amorphous SiO2 with 4.1 OH per nm², intact adsorbed GaCl3, coverage 0.69 per nm² | r2SCAN on r2SCAN+rVV10 geometries (remark: one small patch, and a learned potential made the glass; the surface is metastable, as it has a lower form) | shift of the vacuum level by the adsorbate (relative to the adsorbate-free surface): 0.67 eV